DFT results

compound & symmetry & case & theory & remark & result \\
\hline
Ti$_3$RhN & Cmcm & carbon interstitial (C$_{i}$) & r²SCAN & - & binding energy E$_b$ of one inserted C atom -0.38 eV; V(host + one C atom) − V(host) 5.3 Å³; change in total magnetization of the cell upon insertion of one C atom 0.00 μ_B \\
Ta5Ge3 & I4/mcm & interstitial C & r²SCAN & - & binding energy E$_b$ of one inserted C atom -1.43 eV; V(host + one C atom) − V(host) 6.7 Å³; change in total magnetization of the cell upon insertion of one C atom 0.00 μ_B \\
Zr$_2$Ta$_2$C$_3$ & C2/m & interstitial carbon (C$_{i}$) & r²SCAN & - & binding energy E$_b$ of one inserted C atom 0.74 eV; V(host + one C atom) − V(host) -0.6 Å³; change in total magnetization of the cell upon insertion of one C atom 0.00 μ_B \\
Hf$_4$SiN$_3$ & P6$_3$/mmc & carbon interstitial (C$_{i}$) & r²SCAN & - & binding energy E$_b$ of one inserted C atom 0.21 eV; V(host + one C atom) − V(host) 6.9 Å³; change in total magnetization of the cell upon insertion of one C atom 0.00 μ_B \\
Cd$_3$BeSe$_4$ & P$\bar{4}$3m & carbon interstitial (C$_{i}$) & r2SCAN+rVV10 & - & binding energy E$_b$ of one inserted C atom -4.83 eV; V(host + one C atom) − V(host) 17.6 Å³; change in total magnetization of the cell upon insertion of one C atom 2 μ_B \\
Al$_8$Ge & I4/mmm & carbon interstitial (C$_{i}$) & r²SCAN & sensitive to the k-mesh & binding energy E$_b$ of one inserted C atom -1.33 eV \\
Sc$_5$WRu$_6$ & Cmmm & carbon interstitial (C$_{i}$) & r²SCAN & - & binding energy E$_b$ of one inserted C atom -0.25 eV; V(host + one C atom) − V(host) 11.1 Å³; change in total magnetization of the cell upon insertion of one C atom 0.00 μ_B \\
HfTaPd$_6$ & P6$_3$/mmc & carbon interstitial (C$_{i}$) & r²SCAN & - & binding energy E$_b$ of one inserted C atom -2.08 eV; V(host + one C atom) − V(host) 9.9 Å³; change in total magnetization of the cell upon insertion of one C atom 0.00 μ_B \\
La18Ni12O41 & Cm & interstitial C & r2SCAN+U & may include the filling of a band & binding energy E$_b$ of one inserted C atom -1.54 eV \\
HfTi$_2$N$_2$ & Immm & carbon interstitial (C$_{i}$) & r²SCAN & - & binding energy E$_b$ of one inserted C atom 1.41 eV; V(host + one C atom) − V(host) -0.1 Å³; change in total magnetization of the cell upon insertion of one C atom 0.00 μ_B \\
MnCo10B3 & Fm-3m & interstitial C & r²SCAN & - & binding energy E$_b$ of one inserted C atom -1.15 eV; V(host + one C atom) − V(host) 3.2 Å³; change in total magnetization of the cell upon insertion of one C atom -3.26 μ_B \\
A15 Nb$_3$Si & - & carbon interstitial (C$_{i}$) & r²SCAN & - & binding energy E$_b$ of one inserted C atom -0.59 eV; V(host + one C atom) − V(host) 7.4 Å³; change in total magnetization of the cell upon insertion of one C atom 0.00 μ_B \\